Computed values

formula, symmetry, system, theory, remark, result
reactant complex of the gas-phase ligand exchange TaBr5 + Al(N(CH3)2)3 → Ta(N(CH3)2)Br4 + Al(N(CH3)2)2Br, -, singlet spin state, ωB97M-V//ωB97X-D3(BJ), not checked against measurements, enthalpy relative to the separated reactants at 298 K -37.1 kJ/mol
cubic metallic silver (Ag), "Fm-3m, #225", "Cu_Ag at the 1/2⟨110⟩ edge dislocation, b = 1/2⟨110⟩, line direction ⟨112⟩, slip plane (111), defect spacing of 9.9 Å along the line", RPBE on PBEsol geometries, the same calculation in r2SCAN missed its lab check, "defect–dislocation binding energy, positive for attraction 0.13 eV"
amorphous InGaZnO4 (cooled at 270 K/ps), -, "O atom (neighbours Ga at 1.84 Å (which has 4 O), In at 2.10 Å (5 O), In at 2.13 Å (6 O)), defect-free, quenched sample 8, 1 eV broadening, energy scale calibrated to ZnO's measured peak", r²SCAN with a full core hole, such values missed their lab check; a learned potential made the glass, "leading-edge position of the O K-edge XAS at σ_abs = 0.25 Mb 531.73 eV; center of gravity of the O K-edge absorption from 528 to 548 eV 538.53 eV; O K-edge XANES peak energy (peak 1 of 3) 533.5 eV; E_peak (O K-edge XAS, 2nd of 3 peaks) 536.4 eV; energy of the 3rd of 3 absorption maxima at the oxygen K edge 540.1 eV"
germanium (Ge), "Fd-3m, #227", "ordered Se-for-Ge substitution (1 per 16 Ge sites), neutral Ge15Se supercell, space group F-43m, (111)[11-2] shear, all other stress components relaxed", r²SCAN, on a k-mesh that may miss the band edges, "calculated band gap at 35.9% shear strain (highest occupied to lowest unoccupied level, zero if the dopant adds carriers) 0.00 eV"
reaction Al(CH3)2Cl* → Al(CH3)2* + Cl* on Al/Sc-terminated Al3Sc(111) precovered with 2.5 (MeCp) per nm², -, 2.03 nm² surface supercell, rev-vdW-DF2, "the surface itself rearranges; the layer rearranges into a higher form than its reference, and a lower one may exist; may include a further rebuilding of the surface", "transition-state Al–Cl bond length for the bond being broken 2.55 Å; transition-state imaginary-mode wavenumber with immobile slab atoms, sign dropped 47 cm-1; net adsorbate charge at the transition state from Bader analysis -0.81 e; zero-point energy correction to the forward activation energy -0.02 eV"
a-SiO2 with F at an areal density of 4.1 × 10¹⁴ cm⁻², -, "etch step (*O)3SiF + HF(g) + H2O(g) → (*O)2SiF2 + *OH + H2O(g) (HF breaking the Si-O back bond, with H2O as the proton's relay), attack on the 1.64 Å bond of the Si with pre-reaction bonds to F (1.56 Å) and O (1.61, 1.62, 1.64 Å), in a cell of 1.45 nm²", HSE06-D3(BJ)//r²SCAN+rVV10, "r2SCAN+rVV10 missed its lab check on barriers; one patch of a glass that a learned potential made; one site of one small amorphous model; the surface is metastable, as it has a lower form", activation energy E_a with respect to the adsorbed reactant state 0.93 eV; transition-state energy minus the sum of the isolated reactant energies -0.01 eV; E(TS) − E(adsorbed products) 1.76 eV
argutite (germanium(IV) oxide), -, "Mn dopant on a Ge site, charge 0, spin 3/2, about D2h symmetry, nucleus: O with 3 Ge at 1.87 to 1.91 Å, 3.45 Å from the atom with the most spin, mean of 4 alike", HSE, -, oxygen-17 hyperfine interaction tensor eigenvalue closest to zero -0.92 MHz; ¹⁷O HFC principal value A_ii (second largest in magnitude) -1.05 MHz; ¹⁷O A-tensor eigenvalue of largest magnitude -2.02 MHz; core spin-polarisation contribution to A_iso(¹⁷O) 0.14 MHz
clean GaP(110) surface, -, "etch step PF3(g) → F (on 1 Ga) + PF2 (on 1 P) (PF3 breaking its P-F bond), surface unit cell of 1.25 nm²", transition-state theory on RPBE//r²SCAN+rVV10, not checked against measurements, "log10 of the rate in s⁻¹ at which a free site reacts over the barrier with the gas at 1 Torr, 25 °C -13.8; log10 of the rate in s⁻¹ at which a free site reacts over the barrier with the gas at 1 Torr, 250 °C -7.5; log10 of the rate in s⁻¹ at which a free site reacts over the barrier with the gas at 1 Torr, 600 °C -3.9"
LiIr3, Imm2, "(111) top surface, current in that plane and perpendicular to [10-1], single crystal with fully diffuse surfaces", r²SCAN + a Boltzmann size-effect model, not checked against measurements; its bulk resistivity comes from a calculation that missed its lab check, "ρ(295 K) of a square wire, w = h = 5 nm 42.9 μΩ cm; ρ(295 K) of a square wire, w = h = 10 nm 32.4 μΩ cm; ρ(295 K) of a square wire, w = h = 20 nm 27.1 μΩ cm"
amorphous 1:4:1 indium-gallium-zinc oxide, -, "Ga atom (bonded to 5 O; 3.66 Å from the defect) at an O vacancy holding one H (charge -1; as H on metal; the missing O was bonded to 3 Ga and 1 Zn; nearest metals Ga at 1.5 Å, Ga at 1.8 Å, Zn at 2.2 Å, Ga at 2.4 Å and Zn at 3.4 Å)", HSE06 on r²SCAN geometries, "such values missed their lab check; a learned potential made the glass; it may ionize in a larger cell; metals trap two of the electrons, and in HSE06 such forms are almost never as stable as charge +1", quadrupole interaction constant C_Q of the ⁷¹Ga nucleus 17.5 MHz
hexagonal tantalum(III) nitride (TaN), "P-6m2, #187", "Au diffusion by exchange with a vacancy, substitutional on the N site, paired with V_N", RPBE on r²SCAN geometries, not checked against measurements; may not be converged with the cell's size; the host rearranges differently round the pair and the lone vacancy, solute–vacancy binding energy (positive = attractive) 1.11 eV
trigonal niobium subnitride (Nb2N), "P-31m, #162", "Ir diffusion by exchange with a vacancy, substitutional on the Nb site, paired with V_Nb", PBEsol on r²SCAN geometries, not checked against measurements; activation energies built on it missed their lab check, "in-plane migration barrier, (001) plane 3.01 eV; upper limit on the migration energy for diffusion in all three dimensions 3.13 eV; highest saddle-point energy for solute jumps, relative to the most stable solute–vacancy pair 2.38 eV"
isolated Au adatom on Ru(0001) under 1.5% biaxial tensile strain, -, -, transition-state theory on r²SCAN+rVV10, not checked against measurements; the program warned about an electronic state, single-path hopping rate in the most favourable direction at 25 °C 1.1e+10 s⁻¹; single-path hopping rate in the most favourable direction at 100 °C 2.8e+10 s⁻¹
amorphous ternary oxide containing gallium and zinc in a mole ratio of 1 to 2, -, "O atom (bonded to 1 Ga and 2 Zn; 2.85 Å from the defect) at an O vacancy holding one H (charge -1; as H on metal; the missing O was bonded to 4 Zn; nearest metals Zn at 1.8 Å, Zn at 1.8 Å, Zn at 2.0 Å, Zn at 2.2 Å and Ga at 3.1 Å)", r²SCAN, "such values missed their lab check; a learned potential made the glass; it may ionize in a larger cell; metals trap two of the electrons, and in HSE06 such forms are almost never as stable as charge +1", oxygen-17 quadrupolar coupling C_Q 5.08 MHz; η_Q 0.32
H3PO4-facilitated water attack on cluster-modeled SiCN (Si(OH)3-NHSi(CH3)3) with Si-N bond rupture in an aqueous medium, -, "3 extra explicit H2O, [etchant] = 1 M, associative pathway", LC-ωPBE-D3(BJ)/SMD//B3LYP-D4, this method missed its lab check; ωB97M-V's Si-N barriers are far below those from measured etch rates, Gibbs energy of activation at 25 °C taken as the largest increase from the reactants or any preceding minimum 41.9 kJ/mol; log10 of the Eyring rate constant per bond (s⁻¹) at 25 °C and 1 M etchant 5.5
cubic aluminium (Al), "Fm-3m, #225", "Cd diffusion by exchange with a vacancy, substitutional on the Al site, paired with V_Al", r²SCAN, this method missed its lab check on differences between solutes, intrinsic diffusion activation energy (equilibrium vacancies) 1.34 eV; extrinsic diffusion activation energy (fixed vacancy concentration) 0.61 eV
monoclinic ZrO2, P21/c, "Ca on Zr's site next to N on O's site, charge +2, spin 1/2, on the O site with 3 Zr at a mean 2.09 Å, about C1 symmetry, nucleus: O with 4 Zr at 2.11 to 2.29 Å, 2.56 Å from the atom with the most spin", DD-PBE0 on HSE06 geometries, -, Fermi contact hyperfine coupling a_iso of ¹⁷O -8.87 MHz; electron–nuclear dipolar coupling constant T for ¹⁷O (A∥ = A_iso + 2T) -2.88 MHz; ¹⁷O C_Q -0.91 MHz; spin density integrated over the atom's Voronoi cell 0.016 electrons
gas-phase reaction CH3CH2N(CH3)CH3 → HN(CH3)2 + C2H4, -, -, rev-vdW-DF2//PBE0-D3(BJ), the same calculation in ωB97M-V missed its lab check on main-group barriers, enthalpy of activation at 298 K for a single step 247.3 kJ/mol
"substitutionally doped 2H-MoS2 (P63/mmc, Se on S, site fraction 6.25%, N_Se = 2.3×10²¹ cm⁻³)", -, "bulk layered material, ordered neutral dopants, lattice constants fixed at pristine r2SCAN+rVV10 values, SOC neglected", LAK on r²SCAN+rVV10 geometries, not checked against measurements, "zone-folding-corrected conduction-band group velocity relative to the undoped band's, at the Fermi level that one electron per dopant would give 1.04; conduction-band unfolding weight at the nominal Fermi energy for one electron per impurity 98 %; projection of the conduction band onto Se atoms at the Fermi energy for one electron per dopant atom 2.2 %; pre-doping CB weight on the replaced atom at E_F for 1 e⁻ per dopant 1.8 %"
Pca2₁ Hf0.5Zr0.5O2 with 12.5% Ti on the cation sites, -, "(111)-oriented film at +2% epitaxial strain, biaxial, one Hf14Zr14Ti4O64 special quasirandom structure, uniform switching through the t-phase", GGA-PBEsol, not checked against measurements, "barrier height for polarization switching 36.3 meV per formula unit; E_reversed − E_initial (dopants fixed in place) 6.8 meV per formula unit; ferroelectric polarization P_s along c, half of the total reversal 2P_s 44.3 μC/cm²"
diamond cubic Si, Fd-3m, "Zn on Si's site next to interstitial Cu, net spin 1 μB at charge 0 and 0 μB at charge -1", HSE, such values missed their lab check, "Franck–Condon shift d_FC in charge state 0, from the geometry of charge state -1 0.10 eV; Huang–Rhys factor for lattice relaxation after the charge-state change -1 → 0, evaluated in charge state 0 5.2; effective phonon energy at charge 0, 0/-1 configuration coordinate 19 meV; Franck–Condon shift d_FC in charge state -1, from the geometry of charge state 0 0.13 eV; Huang–Rhys factor for lattice relaxation after the charge-state change 0 → -1, evaluated in charge state -1 5.6; effective phonon energy at charge -1, 0/-1 configuration coordinate 22 meV"
additional gold atom in the amorphous SiO2 matrix, -, "q = +3, average of the lowest-energy sites of the cells", r²SCAN, this method missed its lab check; a learned potential made the glass; charge or spin leaves the guest in some cells; an electronic state is unsure, distance from Au to its nearest neighbor 1.99 Å
O vacancy with added 2 F near the interface of La-doped HfO2/SiO2 on Si(001), -, d = 0.2 Å into a-HfO2 from the first SiO2/HfO2 interface (interface 2), HSE, one site in one model; includes a wider rearrangement of the stack; a lower structure may be missing; not checked against measurements, "energy of passivation with F2 molecules as the source or sink of atoms (E_F midway between the Si VBM and CBM, negative if exothermic) -8.11 eV; passivation reaction energy (negative if exothermic) from 2 HF, releasing H2 (Fermi level at mid-gap of Si) -2.30 eV"
2H-WSe2, P63/mmc, "Cl on Se's site next to Mo on W's site, 2H polytype, at the measured lattice, charge +1, atom: Se with 2 W at 2.52 Å, 1 Mo at 2.53 Å and 1 Cl at 3.24 Å, 2.5 Å from the defect", r²SCAN, -, ground-state q_Bader(Se) -0.51 e; shift in the QTAIM atomic charge of Se from its value in the defect-free crystal 0.03 e